Computed values

We ran r2SCAN on a Ga vacancy near the interface of SiO2 on the polar faces of Al0.25Ga0.75N (5.8 Å into the Al0.25Ga0.75N from interface 1, the metal face, (0001), of Al0.25Ga0.75N against SiO2, at a site bonded to 4 N) (remark: one site in one model; not converged with the cell's size; an unsure charge correction; the same calculation in HSE06 missed its lab check) and found that its defect effective U parameter centered on charge state -1 is 0.43 eV and its defect effective U parameter centered on charge state -2 is 0.33 eV. When a single O vacancy in the near-interface region of an amorphous Al2O3/(-201)-oriented β-Ga2O3 structure (site with 4 Ga nearest neighbours, 6.0 Å into β-Ga2O3 from interface 1) is calculated with HISS (remark: one site in one model; the same calculation in HSE06 missed its lab check), the defect effective U parameter centered on charge state +1 is -0.73 eV. We ran HSE06 on oxygen vacancy near the HfSiO4/Si(001) interface (1.2 Angstrom into the amorphous HfSiO4 layer from interface 2, the lower Si(001) surface facing HfSiO4, site bonded to 1 Hf + 1 Si) (remark: one site in one model; not converged with the cell's size; a lower structure may be missing; this method missed its lab check) and found that its defect effective U parameter centered on charge state +1 is -0.33 eV. When an Al vacancy near the pseudomorphic Al0.5Ga0.5N/GaN(0001) interface (1.6 Å into Al0.5Ga0.5N off interface 1, where GaN presents its Ga face (0001) to Al0.5Ga0.5N, 4×N coordination) is calculated with HSE06 (remark: one site in one model; the defect moves or rebonds away from this site; this method missed its lab check), the defect effective U parameter centered on charge state +3 is 1.05 eV.